Simulation summary

With GGA-PBEsol, we obtain for the (100) surface of Nb6O (space group C2/m) a workfunction of 4.5 eV. Calculations on Th$_3$ZrNi$_4$ (space group Pmm2) with r2SCAN meta-GGA yield a volumetric mass density of 10.54 g cm⁻³, a decomposition energy ΔE$_d$ (compound minus competing phases) of 28 meV atom⁻¹, an atomisation energy per atom of 5.64 eV atom⁻¹ and a D(E$_F$) of 0.71 per eV per atom.